Calculated properties

compound; space group; system; method; remark; result; expt.
Al4PAs2Sb; Cm; (010) surface, 10.2 Å film; PBEsol; -; E_vac − E_VBM 5.2 eV; -
beta-tin; I4_1/amd, no. 141; (100) face, 11.9 Å thick film; MACE-MPA-0 (machine-learned potential); -; surface energy 0.4 J m-2; Sn (I41/amd): mean surface energy 0.685 J/m² (at the melting point)
Pb5Se4Te; C2/m; neutral Se-on-Pb antisite (site 1 of 3), 30-atom cell, from the pure elements; r2SCAN; doubtful: it includes the strain energy of another functional's geometry; E_form 2.4 eV; -
zinc silicon nitride; R-3m, no. 166; (11-20) face, 5.6 Å thick film; LDA; doubtful: it includes the strain energy of another functional's geometry; surface energy 2.3 J m-2; -
LiNbO3-type lithium tantalate; -; -; PBE; doubtful: it includes the strain energy of another functional's geometry; ΔHf -2.7 eV atom⁻¹; formation enthalpy -1419.2 kJ/mol, or -2.9418 eV/atom (hexagonal, 298 K)
MoWGe2Si2; Amm2, no. 38; (010) face, 4.6 Å thick film; PBE; -; density of electronic states g(E) within roughly 0.2 eV on either side of the Fermi level 0.693 states/eV per atom; -
CuAl2; Pmmm, no. 47; (110) face, 4.3 Å thick film; EAM (force field); -; surface energy 1.2 J m-2; -
rutile (titanium dioxide); -; (001) face, 5.8 Å thick film; HSE06; -; calculated Eg (direct) 4.356 eV; bulk TiO2 (rutile, P42/mnm): smallest direct gap 3.2 eV
HgInGaTe4; I-4; Si substituting for In, 1 in 5; r2SCAN; -; "cell length a 6.337 Å; unit-cell parameter c 12.03 Å; ⟨dNN⟩ (dopant site, 4-fold coordination) 2.579 Å; relative change in volume per atom -1.008 %"; -
Sr3CrN3; P63/m; (0001) surface, 7.9 Å film; PET-OMat-S (machine-learned potential); -; surface energy 0.5 J m-2; -
strontium digallide; P6/mmm, no. 191; V(Sr)×, Ga-rich limit, 24-atom supercell; rev-vdW-DF2; doubtful: it includes the strain energy of another functional's geometry; E_form 1.7 eV; -
MoTaS2Se2; Cm, no. 8; -; PBE+D3(BJ); -; mean atomic volume 19 Å3/atom; -
Al; -; (10-10) film, about 7 Å thick, with Ag for the outermost Al; MS2; doubtful; density of electronic states g(E) within roughly 0.2 eV on either side of the Fermi level 0.408 states/eV per atom; -
AlInO3; R3c, no. 161; -; SevenNet-l3i5+D3(BJ) (machine-learned potential); -; "Hill-averaged shear modulus GH 97.26 GPa; Young's modulus (Voigt–Reuss–Hill average) 245.8 GPa; second-order elastic constant C11 363.1 GPa; second-order elastic constant C12 151.5 GPa; second-order elastic constant C13 86.81 GPa; second-order elastic constant C33 240.1 GPa"; -
TiAu2MgGe2; R3m, no. 160; (11-20) face, 8.6 Å thick film; PBEsol; -; E_vac − EF 4.5 eV; -
Nb2BaSrO6; Fm-3m, no. 225; -; PBE; -; cell length a 8.182 Å; -